Simulation summary

Compound	Space group	Functional	Result
KNa2O(OH)	No. 107	r2SCAN	calculated least direct gap 3.01 eV
K2CeCdS4	P2/m	HSE06	calculated least direct gap 2.13 eV; calculated band gap with spin-orbit coupling 1.77 eV; calculated least direct gap with spin-orbit coupling 2.01 eV